Formula & Symmetry & Case & Method & Average surface stress (f$_{xx}$ + f$_{yy}$)/2 (positive in tension) [N/m] \\
\hline
(001)-oriented Sr$_3$MgRh$_3$ surface & Cmcm & a half layer of SrRh termination above Sr & r2SCAN meta-GGA & -0.4 \\
(10$\bar{1}$0)-oriented Ca$_2$NiAl$_3$ surface & P6$_3$/mmc & Ca$_2$Al termination above 2 Al & r2SCAN meta-GGA & 1.4 \\
(001)-oriented MgNiIr surface & Imma & a half layer of Ni termination above Mg & r2SCAN meta-GGA & 2.0 \\
(100)-oriented BaSnSb$_2$ surface & I4/mcm & Sb termination above BaSn & r²SCAN+rVV10 & 0.5 \\
paratellurite (tellurium(IV) oxide) & - & (001) surface plane, O termination above Te & r2SCAN meta-GGA & -0.2 \\
(110)-oriented Gd$_2$Ir$_3$Al$_9$ surface & Cmcm & Al termination above GdIr$_2$Al$_5$ & r2SCAN meta-GGA & 2.6 \\
(001)-oriented Sr$_3$Ga$_4$ surface & Immm & Sr termination above Ga & r2SCAN meta-GGA & 1.0 \\
(010)-oriented CdZnTeSe surface & Cc & ZnSe termination above CdTe & r²SCAN+rVV10 & 0.3 \\
(114)-oriented MnPt$_4$Zn$_3$ surface & I4/mmm & MnPt$_4$Zn$_3$ termination above MnPt$_4$Zn$_3$ & r2SCAN meta-GGA & 2.9 \\
(001)-oriented Cu$_3$AsSe$_2$S$_2$ surface & C2 & a half layer of Cu termination above Se & r2SCAN meta-GGA & -0.1 \\
(0001)-oriented Ca$_2$Pd$_3$Ge surface & R$\bar{3}$m & a half layer of Ge termination above Ca & r2SCAN meta-GGA & 2.4 \\
(100)-oriented Ta$_3$Cr$_3$C surface & Fd$\bar{3}$m & a half layer of Cr$_2$C$_2$ termination above 2 Cr & r2SCAN meta-GGA & 0.1 \\
cubic Laves phase SrPd2 & Fd-3m & (100) surface, ending in half a plane of Sr over 2 Pd & r2SCAN meta-GGA & 1.1 \\
(100)-oriented Tl$_2$Cu$_2$Hf$_3$Se$_8$ surface & C2/m & Se termination above Tl & r²SCAN+rVV10 & 0.7 \\
(101)-oriented LaRh$_2$Si$_2$ surface & I4/mmm & a half layer of La termination above Rh & r2SCAN meta-GGA & 1.1 \\
(0001)-oriented GeVO$_2$ surface & R$\bar{3}$m & a half layer of Ge termination above O & r2SCAN meta-GGA & -0.7 \\
Bi$_2$O$_2$(SeO$_4$) & Ccce & (111) surface plane, O termination above 2 Bi & r2SCAN meta-GGA & 0.2 \\
(103)-oriented Sc$_3$GeS$_2$ surface & Immm & Sc$_3$GeS$_2$ termination above Sc$_3$GeS$_2$ & r2SCAN meta-GGA & 1.6 \\
(101)-oriented Sc$_3$FeC$_4$ surface & Immm & a half layer of Sc termination above Sc and 2 C & r2SCAN meta-GGA & 1.2 \\
(001)-oriented Sc$_2$SbSe surface & Pmmn & Se termination above 2 Sc & r2SCAN meta-GGA & -0.1 \\
Ni2MnGa & I4/mmm & (001) surface, ending in half a plane of MnGa over 2 Ni & r2SCAN meta-GGA & 1.8 \\
(0001)-oriented La$_5$Pb$_3$ surface & P6$_3$/mcm & a half layer of La termination above La$_3$Pb$_3$ & r2SCAN meta-GGA & 0.3 \\
Sc$_2$Te$_3$ (scandium sesquitelluride) & C2/m & (010) surface plane, ScTe$_2$ termination above Sc$_2$Te$_2$ & r²SCAN+rVV10 & 0.1 \\
(10$\bar{1}$0)-oriented YAgSn surface & P6$_3$mc & a half layer of Y termination above AgSn & r2SCAN meta-GGA & -0.6 \\